First-principles data

According to rev-vdW-DF2, an adatom of H on free-standing monolayer 2H-MoTe2 (remark: the same atoms are lower as another defect; such values missed their lab check) has a (1+/0) donor level above the valence band of 0.69 eV, a (1+/0) donor level below the conduction band of 0.42 eV, a (+1/0) transition level referenced to vacuum of -4.39 eV, a (0/1-) acceptor level above the valence band of 1.02 eV, a (0/1-) acceptor level below the conduction band of 0.09 eV and a (0/-1) transition level referenced to vacuum of -4.06 eV. At the a collision-limit estimate on r²SCAN-D4//PBE0-D3(BJ) level, the gas-phase reaction MoF4(OH) → MoF3(OH) + F (remark: not checked against measurements) shows a log10 of the upper-bound first-order rate constant (s⁻¹) in the high-pressure limit at 200 °C of -31.9, a log10 of the upper-bound first-order rate constant (s⁻¹) in the high-pressure limit at 300 °C of -23.3 and a log10 of the upper-bound first-order rate constant (s⁻¹) in the high-pressure limit at 400 °C of -17.2. According to rev-vdW-DF2, Cu_Se in free-standing monolayer 2H-WSe2 (remark: such values missed their lab check) has a (1+/0) donor level above the valence band of 0.39 eV, a (1+/0) donor level below the conduction band of 1.21 eV, a (+1/0) transition level referenced to vacuum of -4.92 eV, a (0/1-) acceptor level above the valence band of 1.38 eV, a (0/1-) acceptor level below the conduction band of 0.22 eV and a (0/-1) transition level referenced to vacuum of -3.93 eV. At the HSE level, a substitutional Ag atom adjacent to an interstitial H atom in silicon (charge -1, spin 1/2, about Cs symmetry, nucleus: Ag with 1 H at 1.76 Å and 4 Si at 2.36 to 2.79 Å, part of the defect, 2.45 Å from the atom with the most spin) (remark: transition-metal guests' couplings missed their lab check; not fully relaxed; the orbital term is left out, and may be large) shows a ¹⁰⁷Ag dipolar hyperfine coupling T (A∥ = a_iso + 2T) of -17.3 MHz. According to r²SCAN+rVV10, layered hexagonal (held flat) Al0.67Sc0.33N with B on 16.7% of the cation sites (clamped to the wurtzite phase's (0001) plane at +3% biaxial strain, one quasi-random Al24Sc16B8N48 cell) has a N effective coordination number of 2.7 and a mean bond length of nitrogen atoms of 1.759 Å. According to harmonic transition-state theory on optB88-vdW//rev-vdW-DF2, SiI4* → SiI3* + I* on the Si-terminated TaSi2(10-12) surface (remark: the same calculation in rev-vdW-DF2 missed its lab check on barriers; it probably has a faster way to split) has a log10 k_fwd (s⁻¹) at 200 °C of 12.2, a log10 k_fwd (s⁻¹) at 300 °C of 12.3, a log10 k_fwd (s⁻¹) at 400 °C of 12.3 and a reactive sticking coefficient at 300 °C (log10) of 0.0. At the r²SCAN level, the (114)[1-10] symmetric tilt grain boundary in C11b MoSi2 (remark: not checked against measurements) shows a γGB of 1.927 J m⁻² and an interface excess volume per area of 0.18 Å. At the ωB97M-V/SMD//B3LYP-D4 level, aqueous-phase Ge–O bond scission by HF + H3O⁺ in the GeO2 model cluster Ge(OH)2F-OGe(OH)3 (extra explicit H2O: 3, etchant: 1 mol/L, preassociated, mechanism: associative) (remark: this method missed its lab check; the change with temperature is unreliable) shows an overall free-energy barrier ΔG‡ (80 °C, largest climb from the reactants or any earlier minimum) of 38.1 kJ/mol and a base-10 logarithm of the per-bond Eyring rate in s⁻¹ at 80 °C and a pre-associated etchant concentration of 1 mol L⁻¹ of 7.2.